Computed values

Formula & Case & Theory & Remark & Result \\
\hline
S-substituted InP (F-43m, 3.7% S occupancy on the P site, 7.3×10²⁰ cm⁻³) & neutral dopant superlattice, r2SCAN+rVV10 cell parameters of the undoped host & r2SCAN & the same calculation in HSE06 missed its lab check & spin-orbit correction to the optical effective mass m*$_{opt}$ in a rigid-band model of the pristine host at equal electron density 1 % \\
3C-SiC crystal (F-43m) with 1.8×10²¹ phosphorus atoms per cubic centimeter incorporated on 3.7% of its silicon sites & neutral dopants arranged periodically, cell fixed to the undoped r2SCAN cell & r2SCAN & the same calculation in HSE06 missed its lab check & spin-orbit correction to the optical effective mass m*$_{opt}$ in a rigid-band model of the pristine host at equal electron density 0.0 % \\
GaN:Te (P63mc, [Te] = 1.2×10²¹ cm⁻³, 2.78% of N sites) & neutral dopants arranged periodically, cell fixed to the undoped r2SCAN cell & r2SCAN & the same calculation in HSE06 missed its lab check & spin-orbit correction to the optical effective mass m*$_{opt}$ in a rigid-band model of the pristine host at equal electron density 0.0 % \\
Si3Ge (P-4m2) with P on 12.5% of the Ge sites (1.5×10²¹ cm⁻³) & ordered alloy, periodic array of neutral dopants, at the undoped r2SCAN lattice & r2SCAN & the same calculation in HSE06 missed its lab check & spin-orbit correction to the optical effective mass m*$_{opt}$ in a rigid-band model of the pristine host at equal electron density 0.0 % \\
Te-substituted InP (F-43m, 1.56% Te occupancy on the P site, 3.1×10²⁰ cm⁻³) & neutral dopant superlattice, r2SCAN+rVV10 cell parameters of the undoped host & r2SCAN & the same calculation in HSE06 missed its lab check & spin-orbit correction to the optical effective mass m*$_{opt}$ in a rigid-band model of the pristine host at equal electron density 0.0 % \\
3C-SiC (F-43m) with Sb on 3.7% of the Si sites (1.8×10²¹ cm⁻³) & periodic array of neutral dopants, at the undoped r2SCAN lattice & r2SCAN & the same calculation in HSE06 missed its lab check & spin-orbit correction to the optical effective mass m*$_{opt}$ in a rigid-band model of the pristine host at equal electron density 0.0 % \\
tetragonal SnO$_{2}$ (P42/mnm) with 4.17% of the Sn atoms replaced by Nb (1.1×10²¹ cm⁻³) & neutral dopants arranged periodically, cell fixed to the undoped r2SCAN cell & r2SCAN & the same calculation in HSE06 missed its lab check; dopant states pin the Fermi level, so the carrier count is an estimate & spin-orbit correction to the optical effective mass m*$_{opt}$ in a rigid-band model of the pristine host at equal electron density 0.0 % \\
P-doped Si$_{3}$Ge (P-4m2, 3.12% of Ge sites substituted, 3.8×10²⁰ cm⁻³) & ordered alloy, periodically repeated neutral dopants, lattice constants fixed at the undoped r2SCAN values & r2SCAN & the same calculation in HSE06 missed its lab check & spin-orbit correction to the optical effective mass m*$_{opt}$ in a rigid-band model of the pristine host at equal electron density 0.0 % \\
Si3Ge (P-4m2) with Te on 4.17% of the Si sites (1.5×10²¹ cm⁻³) & ordered alloy, periodic array of neutral dopants, site beside 2 Si and 2 Ge, at the undoped r2SCAN lattice, site symmetry mm2 & r2SCAN & the same calculation in HSE06 missed its lab check; another form is close in energy, and other methods may prefer it & spin-orbit correction to the optical effective mass m*$_{opt}$ in a rigid-band model of the pristine host at equal electron density 0.0 % \\
As-substituted 2H-WS$_{2}$ (P63/mmc, 6.25% of the S sublattice, 2.3×10²¹ dopants/cm³) & regular array of neutral impurities in a bulk layered crystal clamped at its undoped r2SCAN+rVV10 lattice & r2SCAN on r2SCAN+rVV10 geometries & the same calculation in HSE06 missed its lab check & SOC-induced change in optical effective mass (undoped host, rigid bands, same hole concentration) 0.0 % \\